Simulation summary

- AlEt3 adsorbed on hydroxylated monoclinic HfO2(-111), with 2.3 terminal OH and 2.3 bridging OH per nm², 0.76 intact molecules per nm²: r2SCAN+rVV10 (remark: a bond of the surface opens) shortest bond from adsorbate C to surface Hf 2.60 angstrom, shortest bond from adsorbate Al to surface O 1.83 angstrom, largest change in aluminum-carbon bond length on adsorption 0.126 angstrom